compound	case	method	remark	total EI cross section (10 eV) [Å²]	total EI cross section (12 eV) [Å²]	total EI cross section (15 eV) [Å²]	total EI cross section (20 eV) [Å²]	total EI cross section (30 eV) [Å²]	total EI cross section (50 eV) [Å²]
gaseous GaBrI	name: bromoiodogallium	binary-encounter-Bethe (BEB) theory on Hartree-Fock orbitals with an ωB97M-V threshold	not checked against measurements	0.183	1.02	3.34	6.52	9.95	12.0
gaseous WOBr	name: bromooxotungsten	binary-encounter-Bethe (BEB) theory on Hartree-Fock orbitals with an ωB97M-V threshold	not checked against measurements; Hartree-Fock's electronic state may differ from DFT's	0.0961	0.384	1.68	4.04	6.95	9.13
gaseous RhOBr	name: bromooxorhodium	binary-encounter-Bethe (BEB) theory on Hartree-Fock orbitals with an ωB97M-V threshold	not checked against measurements; its ionization threshold is unsure; Hartree-Fock's electronic state may differ from DFT's	0.0182	0.565	1.81	4.02	6.94	9.30
gaseous Al(NCO)	name: (isocyanato)aluminium	binary-encounter-Bethe (BEB) theory on Hartree-Fock orbitals with an ωB97M-V threshold	not checked against measurements	0.153	0.677	1.71	3.15	5.28	6.87
gaseous Ti(SH)4	name: tetrakis(sulfanyl)titanium	binary-encounter-Bethe (BEB) theory on Hartree-Fock orbitals with an ωB97M-V threshold	not checked against measurements; Hartree-Fock's electronic state may differ from DFT's	0.0578	0.985	3.67	8.44	14.1	18.1
gaseous P(NCO)3	name: tris(isocyanato)phosphine	binary-encounter-Bethe (BEB) theory on Hartree-Fock orbitals with an ωB97M-V threshold	not checked against measurements	0.0251	0.292	1.08	3.11	7.53	12.0
gaseous TeH(NMe2)	name: (dimethylamido)hydridotellurium	binary-encounter-Bethe (BEB) theory on Hartree-Fock orbitals with an ωB97M-V threshold	not checked against measurements	0.541	1.44	2.99	5.84	9.78	12.7
gaseous HfCp2F2	name: bis(cyclopentadienyl)difluorohafnium	binary-encounter-Bethe (BEB) theory on Hartree-Fock orbitals with an ωB97M-V threshold	not checked against measurements; Hartree-Fock's electronic state may differ from DFT's	0.352	1.56	3.29	8.02	16.0	23.2
gaseous SiF2(SH)	name: difluoro(sulfanyl)silicon	binary-encounter-Bethe (BEB) theory on Hartree-Fock orbitals with an ωB97M-V threshold	not checked against measurements	0.0899	0.371	1.07	2.48	4.98	7.19
gaseous MnMe2	name: dimethylmanganese	binary-encounter-Bethe (BEB) theory on Hartree-Fock orbitals with an ωB97M-V threshold	not checked against measurements; its ionization threshold is unsure; Hartree-Fock's electronic state may differ from DFT's	0.143	0.621	1.70	4.00	7.04	9.38
gaseous Ru(allyl)Br(CO)3	name: (allyl)bromotricarbonylruthenium	binary-encounter-Bethe (BEB) theory on Hartree-Fock orbitals with an ωB97M-V threshold	not checked against measurements; Hartree-Fock's electronic state may differ from DFT's	0.303	1.45	3.74	7.79	14.9	21.2
gaseous SnF(dmamp)	name: (1-dimethylamino-2-methyl-2-propoxo)fluorotin	binary-encounter-Bethe (BEB) theory on Hartree-Fock orbitals with an ωB97M-V threshold	not checked against measurements	0.267	0.802	2.31	6.78	14.1	20.7
gaseous SnCl4(PMe3)	name: tetrachloro(trimethylphosphine)tin	binary-encounter-Bethe (BEB) theory on Hartree-Fock orbitals with an ωB97M-V threshold	not checked against measurements	0.0550	0.474	3.20	9.49	18.4	25.6
gaseous MoHF	name: fluorohydridomolybdenum	binary-encounter-Bethe (BEB) theory on Hartree-Fock orbitals with an ωB97M-V threshold	not checked against measurements; Hartree-Fock's electronic state may differ from DFT's	0.150	0.439	1.29	2.68	4.54	5.95
gaseous MeCpH	name: 1-methylcyclopentadiene	binary-encounter-Bethe (BEB) theory on Hartree-Fock orbitals with an ωB97M-V threshold	not checked against measurements	0.451	0.996	2.15	5.00	9.41	13.1
gaseous SiMe3(iBu)	name: isobutyltrimethylsilane	binary-encounter-Bethe (BEB) theory on Hartree-Fock orbitals with an ωB97M-V threshold	not checked against measurements	0.0306	0.421	2.14	7.40	15.0	21.3